Simulation summary

At the DFT-HSE06 level, F on O's site next to N on O's site in wurtzite ZnO [P63mc] (charge +1, spin 1/2, about Cs symmetry, nucleus: Zn with 1 N at 1.94 Å and 3 O at 1.98 to 1.99 Å, 1.94 Å from the atom with the most spin) (remark: the isotropic part lacks core polarization) shows a ⁶⁷Zn Fermi contact parameter a of -24.3 MHz and an axial component (A∥ − A_iso)/2 of the ⁶⁷Zn hyperfine tensor of -2.34 MHz.

At the DD-PBE0 on HSE06 geometries level, the Al–N complex (Al(Zn)–N(O)) in ZnGaInO₄ [P2/m] (Ga and Zn ordered in rows, charge +1, spin 1/2, on the O site with 2 Ga and 2 Zn at a mean 2.03 Å, about Cs symmetry, nucleus: Zn with 4 O at 1.93 to 2.03 Å, 2.55 Å from the atom with the most spin) (remark: the isotropic part lacks core polarization) shows a ⁶⁷Zn Fermi contact parameter a of -15.7 MHz and an axial component (A∥ − A_iso)/2 of the ⁶⁷Zn hyperfine tensor of 2.06 MHz.